DFT results

| compound | case | method | remark | surface-modification-induced change in vacuum level relative to the electrostatic potential at the slab center [eV] |
|---|---|---|---|---|
| HCl-covered hydroxylated monoclinic HfO2(-111) (terminal OH 2.3 nm⁻², bridging OH 2.3 nm⁻², HCl 3.1 nm⁻²) | periodic surface cell, 1.31 nm² in area | HSE06//r²SCAN+rVV10 | a rebuilt layer, which a real surface needn't reach | 0.60 |